CsSbO(OH)4 (P-1) / r2SCAN / magnetic moment: 0.00 Bohr magnetons per atom